r2SCAN gives Tl2Cu2SeS3 (C2) a band centre from the Fermi level (filled shells, Se 4p) of -3.43 eV, an electrons per atom (filled shells, S 3p) of 4.7 and a band centre from the Fermi level (filled shells, S 3p) of -3.87 eV.
r²SCAN+rVV10 gives NiInTe$_2$ (I$\bar{4}$2d) a band centre from the Fermi level (filled shells, Te 5s) of -11.91 eV, an electrons per atom (filled shells, Te 5p) of 4.3 and a band centre from the Fermi level (filled shells, Te 5p) of -3.64 eV.
r²SCAN+rVV10 gives Y$_4$Bi$_2$AsTe (P2/m) a band centre from the Fermi level (filled shells, Te 5p) of -4.48 eV.
r2SCAN predicts that Eu2Co12P7 (P-6) has a band centre from the Fermi level (filled shells, P 3p) of -5.24 eV.
r²SCAN+U predicts that Li$_2$PaPuCl$_8$ (P$\bar{1}$) has a band centre from the Fermi level (filled shells, Pu 5f) of -1.03 eV, an electrons per atom (filled shells, Cl 3p) of 5.4 and a band centre from the Fermi level (filled shells, Cl 3p) of -5.11 eV.
r2SCAN predicts that Er5Ge3C (P63/mcm) has a band centre from the Fermi level (filled shells, C 2p) of -1.80 eV.
r²SCAN+rVV10 gives RbCuScSe$_3$ (P2$_1$/m) a band centre from the Fermi level (filled shells, Se 4p) of -2.14 eV.
r²SCAN+rVV10 predicts that Hg$_3$GaBr (C2) has a band centre from the Fermi level (filled shells, Br 4p) of -3.47 eV.